DFT results

r²SCAN gives Au2CuInSn4 in #10 (+2.25% strain applied along the [100] axis) a unit-cell parameter a of 5.631 Å, a b-axis length of 4.307 Å, a unit cell dimension c of 7.900 Å, a volumetric mass density of 9.157 g/cm3, an average nearest-neighbour interatomic distance of 2.766 Å and a minimum first-shell distance around In of 2.815 Å.
As measured, unstrained Sb2S3 (orthorhombic, Pnma) has a density of 4.562 g/cm³ (298 K). PBE+D3(BJ) predicts that Sb2S3 in R-3m (+0.75% biaxial strain in the (0001) plane) has a unit-cell parameter a of 3.909 Å, a unit cell dimension c of 26.96 Å, a volumetric mass density of 4.745 g/cm3, an average nearest-neighbour interatomic distance of 2.711 Å, a minimum first-shell distance around Sb of 2.670 Å and a d_max from Sb to its first coordination shell of 2.875 Å.